When a surface Rh atom (bonded to 9 Rh, and to S of the adsorbate; 0.1 Å above the adsorbate-free surface's top heavy atom; one of 3 alike) beside reacted SOCl2 (split into OS (on Rh) and 2 × Cl (on Rh)) on bare Rh(111) (coverage 1.01 per nm²) is calculated with RPBE ΔSCF on r2SCAN+rVV10 geometries (remark: other products may be lower), the Rh 3d5/2 binding energy (referenced to the Fermi level, calibrated to one measured line) is 307.01 eV and the ΔBE(Rh 3d5/2) vs. the substrate peak is -0.21 eV.